Relaxed structures from a DFT study of N on P's site next to O on P's site in InP (F-43m)

They can include metastable forms, forms that only their symmetry keeps from distorting, and reference structures, such as a clean host or a free molecule. Many lattices were held, and may come from another functional. Learned potentials proposed many of the starting structures, and made any amorphous part.

A supercell with the defect (108 In, 1 N, 1 O and 106 P atoms, charge +1), relaxed in r2SCAN:
216
Lattice="0 0 17.7201 0 17.7203 0 -17.7203 0 0" pbc="T T T"
In -5.854 0.005 0.05
In -8.877 2.931 0.01
In -2.962 2.962 0.012
In -11.831 5.877 0.016
In -5.917 5.917 0.005
In -8.85 8.848 0.005
In -2.931 8.877 0.01
In -17.704 11.849 0.032
In -5.877 11.83 0.017
In -17.717 17.716 0.036
In -11.848 17.704 0.032
In -14.826 2.878 0.115
In -0.005 5.855 0.05
In -2.879 14.825 0.114
P -10.352 1.453 1.491
P -4.362 1.477 1.546
P -13.316 4.399 1.502
P -7.395 4.424 1.471
P -1.477 4.362 1.546
P -16.249 7.371 1.481
P -10.335 7.361 1.478
P -4.424 7.395 1.47
P -13.272 10.309 1.459
P -7.362 10.335 1.477
P -1.452 10.352 1.491
P -16.208 13.325 1.518
P -10.31 13.271 1.458
P -4.399 13.316 1.503
P -13.325 16.208 1.518
P -7.371 16.25 1.481
P -16.323 1.39 1.659
P -1.391 16.32 1.658
In -5.913 2.957 2.938
In -2.956 5.913 2.938
In -14.742 11.782 2.931
In -11.781 14.742 2.932
In -11.866 2.889 2.963
In -14.819 5.862 2.961
In -8.874 5.88 2.967
In -11.813 8.834 2.957
In -17.711 8.854 2.962
In -5.879 8.875 2.966
In -8.833 11.813 2.957
In -2.888 11.866 2.964
In -5.861 14.82 2.962
In -8.854 17.713 2.962
In -2.798 0.186 3.136
In -0.185 2.799 3.137
In -17.516 14.882 3.078
In -14.881 17.517 3.077
O -16.099 16.1 4.282
P -13.374 1.388 4.437
P -7.38 1.479 4.427
N -1.511 1.511 4.433
P -16.327 4.378 4.431
P -10.375 4.39 4.424
P -4.39 4.39 4.409
P -13.316 7.35 4.42
P -7.357 7.358 4.422
P -1.478 7.381 4.426
P -16.236 10.339 4.427
P -10.34 10.34 4.426
P -4.39 10.375 4.424
P -13.319 13.319 4.395
P -7.349 13.316 4.419
P -1.388 13.374 4.436
P -10.339 16.237 4.426
P -4.377 16.328 4.431
In -2.836 2.837 5.731
In -14.885 14.883 5.698
In -11.807 0.002 5.905
In -5.915 0.006 5.919
In -0.34 0.34 5.859
In -8.867 2.946 5.899
In -14.776 2.972 5.878
In -11.822 5.895 5.901
In -5.874 5.874 5.907
In -0.005 5.916 5.919
In -8.846 8.845 5.892
In -14.767 8.851 5.894
In -2.945 8.867 5.898
In -11.834 11.835 5.89
In -5.896 11.822 5.902
In -0.001 11.807 5.904
In -8.849 14.768 5.893
In -2.971 14.776 5.878
P -16.297 1.471 7.295
P -4.377 1.497 7.314
P -1.497 4.377 7.314
P -16.245 13.375 7.285
P -13.376 16.244 7.284
P -1.471 16.297 7.295
P -10.338 1.471 7.384
P -13.303 4.416 7.376
P -7.386 4.424 7.375
P -16.246 7.388 7.385
P -10.341 7.378 7.37
P -4.424 7.387 7.375
P -13.302 10.349 7.364
P -7.379 10.34 7.37
P -1.471 10.338 7.384
P -10.347 13.304 7.363
P -4.416 13.304 7.375
P -7.388 16.246 7.385
In -2.967 0.024 8.844
In -5.875 2.959 8.828
In -0.025 2.967 8.844
In -2.958 5.875 8.827
In -11.823 8.865 8.841
In -8.864 11.824 8.84
In -14.776 11.868 8.801
In -17.702 14.816 8.809
In -11.868 14.776 8.801
In -14.815 17.702 8.809
In -11.825 2.943 8.855
In -14.777 5.899 8.853
In -8.87 5.899 8.86
In -17.717 8.865 8.869
In -5.898 8.871 8.859
In -2.942 11.825 8.855
In -5.898 14.777 8.852
In -8.865 17.718 8.869
P -13.332 1.459 10.295
P -7.361 1.479 10.318
P -1.487 1.486 10.331
P -16.258 4.42 10.327
P -10.349 4.415 10.338
P -4.428 4.429 10.341
P -13.296 7.378 10.323
P -7.381 7.382 10.327
P -1.478 7.361 10.317
P -10.338 10.34 10.317
P -4.415 10.349 10.337
P -16.238 10.377 10.306
P -13.309 13.309 10.318
P -7.377 13.296 10.323
P -1.458 13.333 10.294
P -10.377 16.239 10.305
P -16.264 16.264 10.334
P -4.42 16.258 10.327
In -11.84 0.001 11.797
In -5.901 0.011 11.825
In -0.018 0.019 11.822
In -14.787 2.932 11.803
In -8.862 2.935 11.811
In -2.958 2.958 11.834
In -11.833 5.892 11.816
In -5.911 5.912 11.823
In -0.01 5.901 11.825
In -14.777 8.866 11.79
In -8.86 8.861 11.799
In -2.935 8.861 11.811
In -11.819 11.82 11.787
In -5.892 11.833 11.816
In -0.001 11.84 11.797
In -14.781 14.782 11.809
In -8.866 14.778 11.789
In -2.933 14.787 11.803
P -16.251 1.471 13.304
P -10.351 1.46 13.297
P -4.425 1.475 13.315
P -13.312 4.404 13.289
P -7.386 4.416 13.292
P -1.475 4.425 13.315
P -16.242 7.381 13.297
P -10.332 7.365 13.274
P -4.416 7.386 13.293
P -13.281 10.323 13.27
P -7.365 10.333 13.275
P -1.46 10.351 13.297
P -16.243 13.297 13.294
P -10.323 13.282 13.27
P -4.405 13.312 13.29
P -13.297 16.244 13.294
P -7.381 16.242 13.297
P -1.471 16.251 13.303
In -14.758 11.796 14.747
In -11.797 14.758 14.748
In -2.942 0.002 14.792
In -11.845 2.929 14.787
In -5.916 2.949 14.788
In -0.002 2.943 14.792
In -14.784 5.872 14.787
In -8.87 5.887 14.771
In -2.949 5.916 14.788
In -11.806 8.837 14.753
In -17.71 8.864 14.792
In -5.887 8.871 14.771
In -8.838 11.807 14.754
In -2.929 11.845 14.787
In -17.709 14.778 14.782
In -5.873 14.785 14.787
In -14.778 17.709 14.783
In -8.864 17.71 14.793
P -10.352 4.408 16.249
P -13.288 7.358 16.237
P -7.382 7.382 16.23
P -10.317 10.317 16.226
P -4.408 10.353 16.25
P -13.271 13.27 16.221
P -7.358 13.288 16.238
P -13.334 1.465 16.292
P -7.365 1.457 16.279
P -1.471 1.471 16.278
P -16.241 4.381 16.3
P -4.435 4.435 16.256
P -1.457 7.365 16.28
P -16.235 10.356 16.267
P -1.465 13.334 16.291
P -16.242 16.242 16.275
P -10.356 16.235 16.267
P -4.381 16.242 16.3
In -14.765 8.835 17.711
In -11.792 11.791 17.701
In -14.738 14.739 17.699
In -8.836 14.765 17.713
